Simulation summary

CdNa$_{2}$GeSe$_{2}$S$_{2}$ (#5) was studied in vdW-DF3-opt1, where its volume per atom equals 22 A^3/atom.
Within SG4, Zr2Zn3Si (Pmm2) is found to have a volume per atom of 16 A^3/atom.
Within HSE06, Zr$_{4}$S$_{7}$Te (#160) (at the lattice parameters of Sn$_{4}$S$_{7}$Te) is found to have a calculated E$_{g}$^dir of 0.760 eV.
Within MS-B86bl, TlKHgTe (F-43m) is found to have a volume per atom of 36 A^3/atom.